Calculated properties

LDA predicts that a 2D slab of alpha-OSn (1 monolayer) has an ionization energy of 5.77 eV. In experiments on OSn (P4/nmm), the ionisation energy is 4.65 eV (film, p-type, measured in air, photoelectron spectroscopy in air).

GGA-PBE predicts that a neutral zinc vacancy defect (Vac$_{\mathrm{Zn}}$) in N$_{2}$SiZn (P3m1) (36-atom host supercell) has a mean outward shift of the defect site's first shell of neighbours of 0.003 Å and a largest shift of a host atom of 0.090 Å.

r²SCAN gives Al substituting for Si (next to 4 Si) in Si3C (P-4m2) (4.17% Al) a lattice constant a of 3.395 Å, a lattice constant c of 5.090 Å, a mean distance from the doped site to its 4 nearest neighbours of 2.355 Å and a change in volume per atom of -0.123 %.

MACE-MPA-0 (machine-learned potential) predicts that a sheet of ZrTiSe4 (P2/m) (1 layer) (remark: doubtful: it includes the strain energy of another functional's geometry) has an energy of formation of -1.20 eV/atom.

GGA-PBEsol predicts that Co$_{7}$Rh$_{3}$ (P3m1) has an energy of formation of 0.07 eV/atom.

PBE+D3(BJ) predicts that PtSe$_{4}$Ti (P-3m1) has a density of states within about 0.4 eV of the Fermi level of 0.308 states/eV per atom.

MACE-MPA-0 (machine-learned potential) predicts that a gold dopant on a nickel site (Au$_{\mathrm{Ni}}$) (site 1 of 2) in FeNi$_{3}$ (I4/mmm) (1 out of 24) has a substitution energy of 0.80 eV.

PBE+D3(BJ) predicts that a vanadium dopant on a tungsten site (next to 6 S) in ordered WS$_{1.5}$Se$_{0.5}$ (P3m1) (+1% (0001) epitaxial strain, dopant fraction 1/8) has a lattice constant a of 3.216 Å, a lattice constant c of 12.10 Å, a mean distance from the doped site to its 6 nearest neighbours of 2.367 Å and a change in volume per atom of -1.278 %.

LDA predicts that a (11-20)-oriented surface of ordered Mg$_{0.25}$Zn$_{0.75}$O (P3m1) (6.4 Å slab) has a surface energy of 1.34 J/m2.

MACE-MPA-0 (machine-learned potential) predicts that a neutral sulfur vacancy defect (Vac$_{\mathrm{S}}$) (next to 1 Mo and 2 Ta) in a sheet of MoS$_{6}$TaW (relative to the pure elements, supercell of 27 atoms) has a defect formation energy of 2.43 eV.

revPBE predicts that a sheet of Cr2I5Cl has a net moment of 0.75 μB/atom.

r²SCAN gives GeN$_{4}$SiSn (Pm) a theoretical widest gap near the Fermi level of 1.917 eV and a theoretical gap between filled and empty levels of 1.917 eV.